{"formula": "a 6-atom Co cluster on β-Si3N4(10-10) with 4.5 NH2 and 4.5 NH per nm²", "case": "lowest form found, unreacted with the surface", "xc": "r²SCAN+rVV10", "remark": "this method missed its lab check; an atom lies within the surface; the reference is hcp Co, though this method puts fcc lower", "formation energy per atom relative to the bulk metal [eV]": 1.98}
{"formula": "fluorinated α-Al2O3(0001) with 10.2 F/nm²", "case": "reaction Al* + F* + CH3COOH(g) → Al(CH3COO)* + HF(g) at a top Al atom (originally bonded to 3 F and 3 O), in a rebuilt form of the surface, 1.37 nm² cell", "xc": "ωB97M-V//r²SCAN+rVV10", "remark": "not checked against measurements; the surface has many rebuilt forms, and lower ones may exist", "reaction energy of the ligand's uptake [eV]": -1.39}
{"formula": "alpha-quartz SiO2", "case": "Ir_i, charge 0, spin 1/2, about C1 symmetry, nucleus: O with 2 Si at 1.61 Å, 3.35 Å from the atom with the most spin", "xc": "PBEsol on HSE06 geometries", "isotropic hyperfine interaction with the oxygen-17 nucleus [MHz]": -3.62, "uniaxial hyperfine constant b of the oxygen-17 nucleus (A∥ = a + 2b) [MHz]": -0.59, "nuclear quadrupole coupling constant of ¹⁷O [MHz]": -4.96, "∫(ρ↑ − ρ↓) dV over the atom's Voronoi cell [electrons]": 0.003}
{"formula": "hydroxylated monoclinic HfO2(001), with 7.6 bridging OH per nm²", "case": "surface O atom (bonded to H and 2 Hf; donating an H bond to O; 0.3 Å below the adsorbate-free surface's top heavy atom) beside reacted HBr (split into Br (on Hf) and H (on O)), coverage 0.95 per nm²", "xc": "HSE06 ΔSCF on r²SCAN+rVV10 geometries", "remark": "its lab check passed, but had no case like this; other products may be lower", "O 1s BE (vs. E_vac of the adsorbate-free surface, one-point calibration to experiment) [eV]": 536.25, "O 1s CLS relative to the substrate component [eV]": 0.94}
{"formula": "Ir in place of one Ru atom 3.0 Å below the Ru(10-10) surface", "xc": "r²SCAN+rVV10 on rescaled rev-vdW-DF2 geometries", "remark": "the same calculation in rev-vdW-DF2 missed its lab check on pure metals", "reaction energy ΔE for host + Ir(s) → Ir-substituted host + Ru(s) [eV]": -0.13, "energy of segregation from the corresponding site 4.6 Å deep to this site (negative if favorable) [eV]": 0.12}
{"formula": "amorphous InGaO_x (In/Ga = 1/5)", "case": "H atom (of a hydroxyl; nearest O at 0.965 and 2.26 Å; its O has Ga at 1.95 Å (which has 5 O), Ga at 2.18 Å (5 O)) at interstitial H (charge -1; as a hydroxyl; nearest metals Ga at 2.6 Å, Ga at 2.7 Å, Ga at 2.8 Å, Ga at 2.9 Å and Ga at 3.0 Å)", "xc": "LAK on r²SCAN geometries", "remark": "such values missed their lab check, which had only other elements; a learned potential made the glass; metals trap two of the electrons, and in HSE06 such forms are almost never as stable as charge +1; includes a lasting rearrangement of the glass", "nuclear quadrupole coupling constant C_Q of ²H [MHz]": 0.296, "quadrupolar asymmetry": 0.04}
{"formula": "interstitial H in amorphous In-Ga-Mg-O with an In:Ga:Mg atomic ratio of 1:1:1", "case": "mean over samples", "xc": "DD-PBE0 + transition-state theory with r²SCAN prefactors", "remark": "a learned potential made the glass; the activation energy is too high, to judge by measurements on In-Ga-Zn oxides", "activation energy of the defect diffusion coefficient, charge +1, 100–400 °C [eV]": 1.42}
{"formula": "In-Ga-Zn oxide (amorphous, 1:4:1 metal atomic ratio)", "case": "Ga atom (bonded to 4 O; 3.05 Å from the defect) at an O vacancy (charge +2; the missing O was bonded to 1 In, 1 Ga and 1 Zn; nearest metals Ga at 2.0 Å, Zn at 2.3 Å, In at 2.8 Å, Ga at 3.1 Å and Zn at 3.1 Å)", "xc": "r2SCAN meta-GGA", "remark": "not checked against measurements; a learned potential made the glass; includes a lasting rearrangement of the glass; without the cell's charged background, about 0.2 eV higher per unit of positive charge; with the core hole its sign may differ", "initial-state Ga 1s core-level shift (CLS) from the mean Ga binding energy in the defect-free film [eV]": 0.12, "Ga 1s binding energy shift without final-state effects, relative to the same atom in the absence of the defect [eV]": 0.21}
{"formula": "clean Co(0001)", "case": "ordered monolayer of the thiol C11H25NS (R-SH → RS* + ½ H2, R = 11-aminoundecyl), 4.76 molecules per nm², 1 per cell", "xc": "optB88-vdW on rev-vdW-DF2 geometries", "remark": "this kind of calculation missed its lab check; such changes were mostly too negative; noisy by about 0.05 eV", "work function difference (coated minus uncoated) [eV]": -1.79}
{"formula": "reaction Ir(MeCp)(chd)* → Ir(chd)* + (MeCp)* on Ir(111) precovered with 7.4 O per nm²", "case": "1.61 nm² cell, chd: 1,3-cyclohexadiene", "xc": "r²SCAN+rVV10//rev-vdW-DF2", "remark": "the same calculation in rev-vdW-DF2 missed its lab check on clean surfaces' barriers; an adsorbed state may be short-lived; the path may rise further; only an estimate, as no saddle converged", "activation energy from the adsorbed reactant [eV]": 1.02}
{"formula": "surface step RuCl4* + Al* → RuCl3* + AlCl* on the Al-terminated RuAl(100) surface carrying 14.9 preadsorbed Al per nm²", "case": "1.07 nm² cell", "xc": "RPBE//rev-vdW-DF2", "remark": "the layer is metastable; the clean surface's value is doubtful; the barrier may be too low, as DFT didn't follow the whole path; only an estimate, as no saddle converged; further bonds break past the saddle", "coverage-induced shift of the transition-state energy from its clean-surface value, both relative to the gas phase [eV]": 0.45}
{"formula": "homogeneous gas-phase ligand exchange Hf(N(CH3)2)4 + BCl3 → Hf(N(CH3)2)3Cl + BCl2N(CH3)2", "xc": "PW6B95-D3(BJ)//ωB97X-D3(BJ)", "remark": "not checked against measurements", "enthalpy of reaction at 298 K [kJ/mol]": -186.2}
{"formula": "GaAs", "sg": "F-43m", "case": "Ni on Ga's site at the As core of the perfect 60° dislocation, Burgers vector 1/2⟨110⟩, line along ⟨110⟩, glide plane (111), core structure: glide set, with a 5/7 ring and a single period, one defect per 16.0 Å of line", "xc": "r2SCAN meta-GGA", "remark": "this method missed its lab check in Si; an electronic state is unsure", "E_b to the dislocation (q = 0, E_b > 0 attractive) [eV]": 0.62}
{"formula": "gas-phase ion-pair formation e⁻ + TaCl4(Me-amd) → TaCl3(Me-amd)⁺ + Cl⁻ + e⁻", "case": "Me-amd: N,N'-dimethylacetamidinato", "xc": "r²SCAN-D4//ωB97X-D3(BJ)", "remark": "not checked against measurements", "0 K thermochemical threshold energy [eV]": 6.27}
{"formula": "hexagonal TaN", "sg": "P-6m2", "case": "free-standing 1.3 nm thick (0001) film, 9 atomic layers, both faces Ta-terminated, with 6.7 H atoms/nm² adsorbed in an ordered layer on the top face, 300 K, current along [1-100]", "xc": "PBEsol + non-self-consistent spin-orbit coupling on rescaled r²SCAN geometries", "remark": "not checked against measurements; a slightly lower magnetic state may exist", "ballistic electrical conductance per unit width with a rigid -0.2 eV shift of the Fermi level [G₀/nm]": 5.88, "ballistic electrical conductance per unit width with a rigid -0.1 eV shift of the Fermi level [G₀/nm]": 5.38, "ballistic electrical conductance per unit width with a rigid +0.1 eV shift of the Fermi level [G₀/nm]": 4.52, "ballistic electrical conductance per unit width with a rigid +0.2 eV shift of the Fermi level [G₀/nm]": 4.44}
{"formula": "monoclinic Ga2O3", "case": "Cl_O-N_O pair, charge +1, spin 1/2, on the O site with 3 Ga at a mean 1.91 Å and the O site with 3 Ga at a mean 1.87 Å, about C1 symmetry, nucleus: Ga with 3 O at 1.83 to 1.86 Å and 1 N at 1.90 Å, 1.9 Å from the atom with the most spin", "xc": "DD-PBE0 on HSE06 geometries", "remark": "the isotropic part lacks core polarization", "⁶⁹Ga isotropic hyperfine coupling [MHz]": -119, "⁶⁹Ga anisotropic hyperfine parameter b (A∥ = a + 2b) [MHz]": 2.78}